wurtzite aluminum nitride in P6_3mc, #186, vacant nitrogen site complexed with a calcium dopant on an aluminum site, charge +2, atom: Al with 4 N at 1.83 to 2.12 Å and 3 Al at 2.60 to 2.61 Å, 2.7 Å from the defect
functional: r2SCAN meta-GGA
net Bader charge on Al in the ground state: 2.36 e
Bader charge difference Δq of Al (defective minus pristine crystal): -0.04 e